## RuRh5 in Cmmm
DFT (r2SCAN) results
density: 12.46 g/cm3
mean nearest-neighbour distance: 2.663 Å
unit cell dimension a: 3.792 Å
lattice parameter b: 11.40 Å
unit-cell parameter c: 3.797 Å
⟨d⟩ from the Rh site to its 12 NNs: 2.687 Å

## monoclinic ZnTeO4 in P2/c, #13
DFT (r2SCAN) results
density: 6.377 g/cm3
mean nearest-neighbour distance: 1.916 Å
unit cell dimension a: 4.702 Å
lattice parameter b: 5.660 Å
unit-cell parameter c: 5.042 Å
β angle of the conventional unit cell: 94.14 degrees

## triclinic GaPS2Se2 in P1, #1
DFT (r2SCAN) results
density: 3.606 g/cm3
mean nearest-neighbour distance: 2.147 Å
unit cell dimension a: 5.733 Å
lattice parameter b: 5.739 Å
unit-cell parameter c: 5.967 Å
⟨d⟩ from the Ga site to its 4 NNs: 2.365 Å

## monoclinic ordered YHf0.75Zr0.25As in C2/m, #12
DFT (r2SCAN) results
density: 8.086 g/cm3
mean nearest-neighbour distance: 2.915 Å
unit cell dimension a: 5.759 Å
lattice parameter b: 15.88 Å
unit-cell parameter c: 5.758 Å
β angle of the conventional unit cell: 90.35 degrees

## orthorhombic HfTi2CN in Imm2, #44
DFT (r2SCAN) results
density: 7.829 g/cm3
mean nearest-neighbour distance: 2.131 Å
average nearest-neighbor distance around N (CN = 6): 2.152 Å
average nearest-neighbor distance around C (CN = 6): 2.156 Å

## orthorhombic TaV2W3 in Amm2, #38
DFT (r2SCAN) results
density: 15.04 g/cm3
mean nearest-neighbour distance: 2.683 Å
unit cell dimension a: 4.453 Å
lattice parameter b: 4.394 Å
unit-cell parameter c: 9.415 Å
⟨d⟩ from the V site to its 14 NNs: 2.893 Å

## tetragonal SrZn2InSi in I4mm, #107
DFT (r2SCAN) results
density: 5.613 g/cm3
mean nearest-neighbour distance: 2.736 Å
unit cell dimension a: 4.356 Å
unit-cell parameter c: 11.27 Å
⟨d⟩ from the In site to its 5 NNs: 2.704 Å

## orthorhombic Ba2Mn4PbGe3 in Amm2, #38
DFT-PBEsol results
density: 7.193 g/cm3
mean nearest-neighbour distance: 2.623 Å
unit cell dimension a: 5.870 Å
lattice parameter b: 5.855 Å
unit-cell parameter c: 12.35 Å
average nearest-neighbor distance around Ge (CN = 4): 2.408 Å